At the HISS level, the (010) surface of TiBi2 [Fddd] (5.1 Å film) (remark: doubtful: it includes the strain energy of another functional's geometry) shows a surface formation energy of 0.8 J/m2.

At the r2SCAN level, the Au4Al(100) surface [I4/m] (10.8 Å film) shows a workfunction of 4.9 eV.

At the PBEsol level, a neutral oxygen interstitial defect in PtNb2Se6 [C2/m] (27-atom cell) shows a near-Fermi-level density of states (DOS, window half-width ≈ 0.4 eV) of 0.243 states/eV per atom.

At the HSE06 level, the (001) surface of SbP5 [P21/m] (5.4 Å film) (remark: doubtful: it includes the strain energy of another functional's geometry) shows a surface formation energy of 0.3 J/m2.